Relaxed structures from a DFT study of these cases:
- dimethylbis(methylcyclopentadienyl)hafnium adsorbed on a full inhibitor layer of acetic acid (bound by AcOH → C2H3O2* + ½ H2; 7.4 per nm²) on bare W(110)
- the reaction Hf(MeCp)2Me2 → C14H19Hf* + H* (by C-H scission; Hf(MeCp)2Me2 = dimethylbis(methylcyclopentadienyl)hafnium) at a full inhibitor layer of acetic acid (bound by AcOH → C2H3O2* + ½ H2; 7.4 per nm²) on bare W(110)
- the reaction [C2H3O2]* + Hf(MeCp)2Me2 → Me* + [C2H3O2]Hf(MeCp)2Me* (Hf(MeCp)2Me2 = dimethylbis(methylcyclopentadienyl)hafnium) at a full inhibitor layer of acetic acid (bound by AcOH → C2H3O2* + ½ H2; 7.4 per nm²) on bare W(110)
- the reaction Hf(MeCp)2Me2 → Hf(MeCp)Me2* + MeCp* (Hf(MeCp)2Me2 = dimethylbis(methylcyclopentadienyl)hafnium) at a full inhibitor layer of acetic acid (bound by AcOH → C2H3O2* + ½ H2; 7.4 per nm²) on bare W(110)
- dimethylbis(methylcyclopentadienyl)hafnium adsorbed on a full inhibitor layer of acetic acid (bound by AcOH → C2H3O2* + ½ H2; 7.4 per nm²), less one molecule per cell, on bare W(110)
- the reaction Hf(MeCp)2Me2 → C14H19Hf* + H* (by C-H scission; Hf(MeCp)2Me2 = dimethylbis(methylcyclopentadienyl)hafnium) at a full inhibitor layer of acetic acid (bound by AcOH → C2H3O2* + ½ H2; 7.4 per nm²), less one molecule per cell, on bare W(110)
- the reaction [C2H3O2]* + Hf(MeCp)2Me2 → Me* + [C2H3O2]Hf(MeCp)2Me* (Hf(MeCp)2Me2 = dimethylbis(methylcyclopentadienyl)hafnium) at a full inhibitor layer of acetic acid (bound by AcOH → C2H3O2* + ½ H2; 7.4 per nm²), less one molecule per cell, on bare W(110)
- the reaction Hf(MeCp)2Me2 → Hf(MeCp)Me2* + MeCp* (Hf(MeCp)2Me2 = dimethylbis(methylcyclopentadienyl)hafnium) at a full inhibitor layer of acetic acid (bound by AcOH → C2H3O2* + ½ H2; 7.4 per nm²), less one molecule per cell, on bare W(110)

They can include metastable forms and reference structures, such as a clean host or a free molecule. Learned potentials proposed many of the starting structures, and made any amorphous part.

A slab (C34H50HfO20W84), relaxed in r2SCAN+rVV10 with the first 42 atoms held:
189
Lattice="12.9382 0 0 -5.9863 11.47 0 0 0 30" pbc="T T F"
W 3.862 0.273 6
W 11.586 0.819 6
W 6.373 1.365 6
W 1.159 1.912 6
W 8.883 2.458 6
W 3.669 3.004 6
W -1.545 3.55 6
W 6.179 4.096 6
W 0.965 4.643 6
W 8.69 5.189 6
W 3.476 5.735 6
W -1.738 6.281 6
W 5.986 6.827 6
W 0.772 7.374 6
W 8.497 7.92 6
W 3.283 8.466 6
W -1.931 9.012 6
W 5.793 9.558 6
W 0.579 10.104 6
W -4.635 10.651 6
W 3.09 11.197 6
W 0 0 8.235
W 7.724 0.546 8.235
W 2.51 1.092 8.235
W 10.235 1.639 8.235
W 5.021 2.185 8.235
W -0.193 2.731 8.235
W 7.531 3.277 8.235
W 2.317 3.823 8.235
W 10.042 4.37 8.235
W 4.828 4.916 8.235
W -0.386 5.462 8.235
W 7.338 6.008 8.235
W 2.124 6.554 8.235
W -3.09 7.101 8.235
W 4.635 7.647 8.235
W -0.579 8.193 8.235
W 7.145 8.739 8.235
W 1.931 9.285 8.235
W -3.283 9.832 8.235
W 4.441 10.378 8.235
W -0.772 10.924 8.235
W 5.969 6.806 10.441
W 3.86 0.277 10.473
W 11.596 0.816 10.475
W 6.378 1.366 10.485
W 1.158 1.92 10.478
W 8.891 2.456 10.464
W 3.672 3.006 10.456
W -1.549 3.549 10.463
W 6.181 4.086 10.466
W 0.969 4.641 10.466
W 8.683 5.188 10.457
W 3.476 5.735 10.466
W -1.735 6.286 10.459
W 0.771 7.373 10.478
W 8.493 7.92 10.456
W 3.277 8.466 10.464
W -1.93 9.02 10.457
W 5.797 9.559 10.467
W 0.578 10.112 10.466
W -4.619 10.67 10.466
W 3.097 11.193 10.458
W 7.134 8.712 12.533
W -3.109 7.103 12.648
W 12.908 0.033 12.706
W 7.749 0.54 12.686
W 2.546 1.105 12.681
W 10.226 1.65 12.672
W 5.022 2.205 12.695
W -0.174 2.737 12.68
W 7.516 3.291 12.674
W 2.321 3.85 12.694
W 10.035 4.361 12.667
W 4.809 4.931 12.676
W -0.415 5.478 12.662
W 7.346 6.015 12.652
W 2.107 6.554 12.675
W 4.681 7.655 12.662
W -0.595 8.197 12.677
W 1.956 9.27 12.669
W -3.253 9.839 12.707
W 4.444 10.361 12.695
W -0.748 10.909 12.67
H -5.011 10.021 13.55
O 10.233 1.912 14.747
O 7.308 3.235 14.739
O 9.989 4.127 14.743
O 4.882 5.22 14.739
O -0.476 5.688 14.723
O 7.526 6.312 14.743
O -3.304 7.022 14.717
O 1.962 9.035 14.736
O -0.516 10.987 14.726
O 7.534 0.351 14.766
O 2.54 0.855 14.755
O 5.246 2.396 14.768
O 0.042 2.892 14.752
O 2.106 3.733 14.75
O 2.13 6.814 14.76
O 4.779 7.449 14.756
O -0.672 7.908 14.758
O -3.14 10.114 14.805
O 4.615 10.518 14.759
O 6.641 11.45 14.822
C 10.087 3.018 15.347
C 4.864 6.33 15.348
C -0.67 6.78 15.335
C 8.556 6.771 15.324
C 0.534 11.331 15.346
C 6.26 2.876 15.356
C 1.082 3.299 15.353
C 2.076 7.936 15.351
C 5.599 11.007 15.388
C -3.272 11.233 15.378
C 6.256 3.028 16.842
C 10.046 3.014 16.841
C 1.092 3.268 16.846
C 4.963 6.305 16.837
C -0.928 6.692 16.803
C 8.46 7.122 16.772
C 2.151 7.987 16.844
C 0.533 11.137 16.828
H 7.629 7.82 16.901
C 5.542 11.026 16.882
C -3.257 11.277 16.871
H -1.744 5.984 16.956
H 0.146 10.143 17.047
H 6.578 4.036 17.101
H 5.978 6.025 17.12
H -3.561 7.593 17.114
H 2.945 8.677 17.134
H 3.149 0.751 17.215
H 9.611 2.083 17.202
H 0.809 2.272 17.191
H 11.069 3.08 17.221
H 2.076 3.529 17.227
H 9.481 3.868 17.211
H 0.352 3.976 17.227
H 4.291 5.55 17.246
H -1.192 7.663 17.213
H 1.219 8.383 17.248
H 4.512 10.936 17.222
H -4.287 11.212 17.234
H 1.531 11.259 17.243
H 5.835 0.379 17.292
H 11.977 0.472 17.265
H 6.984 2.344 17.283
H 5.269 2.836 17.256
H -0.053 6.302 17.325
H 2.332 7.002 17.264
H 4.739 7.282 17.255
H 6.115 10.184 17.283
H -2.697 10.436 17.275
H 8.244 6.244 17.383
H 6.243 7.92 18.706
H -4.332 9.229 18.825
H -1.63 8.957 18.89
H -2.645 6.346 19.056
H 7.667 5.234 19.239
C 6.613 8.499 19.537
C 7.852 9.18 19.596
H 6.091 5.669 19.904
C -1.78 8.988 19.961
C -2.67 6.609 20.103
C 7.148 5.541 20.156
H -1.519 9.9 20.48
C -2.276 7.887 20.645
H 3.814 8.639 20.566
H 7.216 4.688 20.842
C 5.945 8.661 20.774
H 4.514 7.057 20.899
C -4.978 9.764 20.882
H 9.745 4.67 21.069
C 4.598 8.122 21.127
C -2.935 5.713 21.169
Hf 8.114 7.318 21.179
H -4.138 10.34 21.24
C 6.785 9.442 21.6
C -2.527 7.777 22.065
H 4.386 8.256 22.187
C -2.837 6.432 22.378
H 6.568 9.718 22.622
H -2.359 8.568 22.782
C 7.254 6.877 23.205
H 6.166 6.991 23.225
H -3.006 6.038 23.367
H 7.481 5.846 23.496
H 7.657 7.525 23.992

A slab (C20H30O20W84), relaxed in r2SCAN+rVV10 with the first 42 atoms held:
154
Lattice="12.9382 0 0 -5.9863 11.47 0 0 0 25" pbc="T T F"
W 3.862 0.273 6
W 11.586 0.819 6
W 6.373 1.365 6
W 1.159 1.912 6
W 8.883 2.458 6
W 3.669 3.004 6
W -1.545 3.55 6
W 6.179 4.096 6
W 0.965 4.643 6
W 8.69 5.189 6
W 3.476 5.735 6
W -1.738 6.281 6
W 5.986 6.827 6
W 0.772 7.374 6
W 8.497 7.92 6
W 3.283 8.466 6
W -1.931 9.012 6
W 5.793 9.558 6
W 0.579 10.104 6
W -4.635 10.651 6
W 3.09 11.197 6
W 0 0 8.235
W 7.724 0.546 8.235
W 2.51 1.092 8.235
W 10.235 1.639 8.235
W 5.021 2.185 8.235
W -0.193 2.731 8.235
W 7.531 3.277 8.235
W 2.317 3.823 8.235
W 10.042 4.37 8.235
W 4.828 4.916 8.235
W -0.386 5.462 8.235
W 7.338 6.008 8.235
W 2.124 6.554 8.235
W -3.09 7.101 8.235
W 4.635 7.647 8.235
W -0.579 8.193 8.235
W 7.145 8.739 8.235
W 1.931 9.285 8.235
W -3.283 9.832 8.235
W 4.441 10.378 8.235
W -0.772 10.924 8.235
W 3.858 0.273 10.469
W 11.591 0.816 10.469
W 6.375 1.364 10.484
W 1.156 1.919 10.473
W 8.887 2.456 10.467
W 3.67 3.005 10.459
W -1.552 3.548 10.467
W 6.179 4.088 10.467
W 0.967 4.639 10.467
W 8.683 5.189 10.462
W 3.478 5.734 10.467
W -1.736 6.283 10.464
W 5.973 6.812 10.45
W 0.771 7.37 10.479
W 8.495 7.923 10.458
W 3.278 8.465 10.463
W -1.928 9.014 10.454
W 5.798 9.562 10.463
W 0.578 10.109 10.465
W -4.62 10.671 10.454
W 3.093 11.194 10.458
W 7.154 8.75 12.536
W 7.736 0.533 12.685
W 2.528 1.078 12.679
W 10.219 1.647 12.676
W 5.012 2.199 12.686
W -0.18 2.725 12.679
W 7.511 3.293 12.673
W 2.316 3.837 12.686
W 10.035 4.36 12.671
W 4.811 4.936 12.68
W -0.414 5.467 12.665
W 7.345 6.012 12.657
W 2.116 6.55 12.672
W -3.109 7.114 12.656
W 4.676 7.653 12.662
W -0.591 8.191 12.682
W 1.957 9.268 12.665
W -3.293 9.831 12.686
W 4.45 10.368 12.683
W -0.755 10.901 12.663
W 6.943 11.469 12.68
O 7.298 3.223 14.746
O -0.471 5.68 14.737
O -3.297 7.011 14.736
O 1.97 9.031 14.738
O -0.551 10.966 14.729
O 7.501 0.338 14.772
O 2.52 0.823 14.757
O 10.238 1.898 14.752
O 5.232 2.384 14.768
O 0.043 2.854 14.763
O 2.105 3.709 14.751
O 9.991 4.116 14.755
O 4.884 5.228 14.751
O 7.531 6.301 14.758
O 2.14 6.808 14.766
O 4.792 7.46 14.765
O -0.664 7.902 14.766
O -3.292 10.068 14.765
O 4.625 10.507 14.754
O 6.725 11.262 14.777
C 10.095 3.005 15.35
C 8.571 6.728 15.342
C -0.652 6.775 15.344
C 2.096 7.933 15.348
C 0.5 11.312 15.344
C 6.249 2.857 15.353
C 1.085 3.27 15.353
C 4.881 6.34 15.353
C 5.655 10.91 15.362
C -3.355 11.184 15.358
C 6.247 2.994 16.843
C 10.072 2.989 16.846
C 1.103 3.243 16.849
C 5.01 6.314 16.844
C -0.87 6.699 16.823
C 8.503 6.977 16.819
C 2.207 7.993 16.84
C 0.502 11.107 16.826
C 5.625 10.939 16.859
C -3.32 11.191 16.853
H -1.681 5.993 17.014
H 7.654 7.631 17.027
H 0.127 10.105 17.031
H 6.572 4 17.105
H 6.009 5.962 17.095
H 3.023 8.669 17.101
H 12.073 0.388 17.222
H 3.086 0.659 17.214
H 9.638 2.056 17.202
H 0.808 2.253 17.2
H 11.1 3.051 17.212
H 2.095 3.492 17.219
H 9.514 3.843 17.226
H 0.377 3.966 17.229
H -3.521 7.448 17.166
H -1.12 7.676 17.232
H 6.201 10.095 17.249
H -2.742 10.343 17.217
H 4.6 10.865 17.215
H -4.343 11.103 17.23
H 1.5 11.235 17.239
H 5.797 0.339 17.295
H 6.971 2.3 17.274
H 5.257 2.802 17.251
H 4.295 5.607 17.265
H 0.026 6.313 17.312
H 2.383 7.007 17.261
H 4.866 7.303 17.268
H 1.293 8.41 17.261
H 8.34 6.041 17.358

A slab (C34H50HfO20W84, net moment 0.8 μB), relaxed in r2SCAN+rVV10 with the first 42 atoms held:
189
Lattice="12.9382 0 0 -5.9863 11.47 0 0 0 30" pbc="T T F"
W 3.862 0.273 6
W 11.586 0.819 6
W 6.373 1.365 6
W 1.159 1.912 6
W 8.883 2.458 6
W 3.669 3.004 6
W -1.545 3.55 6
W 6.179 4.096 6
W 0.965 4.643 6
W 8.69 5.189 6
W 3.476 5.735 6
W -1.738 6.281 6
W 5.986 6.827 6
W 0.772 7.374 6
W 8.497 7.92 6
W 3.283 8.466 6
W -1.931 9.012 6
W 5.793 9.558 6
W 0.579 10.104 6
W -4.635 10.651 6
W 3.09 11.197 6
W 0 0 8.235
W 7.724 0.546 8.235
W 2.51 1.092 8.235
W 10.235 1.639 8.235
W 5.021 2.185 8.235
W -0.193 2.731 8.235
W 7.531 3.277 8.235
W 2.317 3.823 8.235
W 10.042 4.37 8.235
W 4.828 4.916 8.235
W -0.386 5.462 8.235
W 7.338 6.008 8.235
W 2.124 6.554 8.235
W -3.09 7.101 8.235
W 4.635 7.647 8.235
W -0.579 8.193 8.235
W 7.145 8.739 8.235
W 1.931 9.285 8.235
W -3.283 9.832 8.235
W 4.441 10.378 8.235
W -0.772 10.924 8.235
W 5.969 6.806 10.441
W 3.86 0.278 10.473
W 11.596 0.817 10.475
W 6.378 1.366 10.485
W 1.158 1.92 10.478
W 8.891 2.456 10.464
W 3.672 3.006 10.456
W -1.549 3.55 10.464
W 6.18 4.086 10.466
W 0.968 4.641 10.467
W 8.683 5.188 10.458
W 3.476 5.735 10.467
W -1.735 6.286 10.46
W 0.771 7.373 10.477
W 8.493 7.92 10.456
W 3.277 8.466 10.464
W -1.93 9.02 10.457
W 5.797 9.559 10.466
W 0.578 10.112 10.466
W -4.619 10.67 10.466
W 3.097 11.193 10.459
W 7.133 8.713 12.533
W -3.109 7.103 12.647
W 12.907 0.033 12.705
W 7.749 0.54 12.685
W 2.545 1.105 12.68
W 10.226 1.651 12.672
W 5.021 2.205 12.695
W -0.175 2.737 12.681
W 7.516 3.291 12.673
W 2.321 3.85 12.694
W 10.036 4.362 12.667
W 4.809 4.931 12.676
W -0.415 5.479 12.662
W 7.346 6.015 12.652
W 2.107 6.554 12.674
W 4.681 7.655 12.661
W -0.595 8.197 12.676
W 1.956 9.27 12.668
W -3.254 9.838 12.705
W 4.443 10.363 12.695
W -0.748 10.909 12.67
H -5.013 10.021 13.55
O 7.308 3.235 14.742
O 9.989 4.128 14.744
O 4.881 5.222 14.742
O -0.477 5.69 14.728
O 7.527 6.309 14.747
O -3.303 7.022 14.721
O 1.963 9.036 14.738
O -0.516 10.988 14.729
O 7.534 0.353 14.768
O 2.539 0.854 14.76
O 10.233 1.911 14.75
O 5.245 2.396 14.771
O 0.042 2.892 14.754
O 2.106 3.733 14.753
O 2.131 6.814 14.762
O 4.78 7.451 14.758
O -0.671 7.911 14.761
O -3.141 10.111 14.807
O 4.614 10.518 14.761
O 6.641 11.449 14.826
C 10.088 3.019 15.347
C 4.864 6.332 15.348
C -0.67 6.784 15.336
C 8.557 6.768 15.325
C 0.534 11.333 15.346
C 6.26 2.876 15.357
C 1.082 3.299 15.354
C 2.078 7.937 15.351
C 5.599 11.006 15.388
C -3.274 11.23 15.378
C 6.254 3.032 16.843
C 10.048 3.017 16.842
C 1.091 3.267 16.848
C 4.964 6.308 16.839
C -0.927 6.7 16.806
C 8.462 7.115 16.776
C 2.156 7.989 16.844
C 0.534 11.14 16.829
H 7.633 7.816 16.904
C 5.542 11.017 16.884
C -3.261 11.269 16.873
H -1.746 5.995 16.962
H 0.154 10.142 17.045
H 6.569 4.043 17.097
H 5.977 6.022 17.12
H -3.557 7.583 17.117
H 2.954 8.677 17.13
H 3.141 0.744 17.222
H 9.632 2.079 17.206
H 0.79 2.276 17.193
H 11.07 3.109 17.221
H 2.081 3.51 17.228
H 9.463 3.861 17.206
H 0.366 3.989 17.228
H 4.287 5.558 17.248
H -1.188 7.675 17.211
H 1.227 8.388 17.248
H 4.511 10.936 17.224
H -4.292 11.197 17.234
H 1.532 11.267 17.243
H 5.832 0.378 17.293
H 11.987 0.456 17.272
H 6.983 2.354 17.288
H 5.266 2.838 17.255
H -0.052 6.309 17.328
H 2.336 7.003 17.264
H 4.744 7.287 17.254
H 6.107 10.166 17.278
H -2.694 10.428 17.269
H 8.242 6.235 17.383
H 6.249 7.89 18.716
H -4.349 9.22 18.87
H -1.684 8.95 18.994
H -2.628 6.321 19.115
H 7.66 5.211 19.249
C 6.605 8.459 19.56
C 7.837 9.149 19.64
H 6.083 5.634 19.916
C -1.839 8.963 20.064
C 7.141 5.508 20.168
C -2.665 6.559 20.168
H 3.795 8.58 20.561
H -1.603 9.873 20.6
C -2.32 7.829 20.738
H 7.212 4.649 20.847
C 5.922 8.602 20.79
H 4.494 6.993 20.863
C -5.013 9.721 20.935
H 9.724 4.61 21.091
C 4.573 8.052 21.119
C 9.982 5.65 21.213
Hf 8.091 7.273 21.212
H -4.189 10.308 21.31
C 6.745 9.382 21.636
C -2.557 7.698 22.149
H 4.351 8.16 22.18
C -2.881 6.352 22.436
H 6.512 9.648 22.657
H -2.408 8.483 22.877
C 7.211 6.825 23.226
H 6.123 6.943 23.238
H -3.068 5.943 23.415
H 7.431 5.792 23.517
H 7.61 7.469 24.019
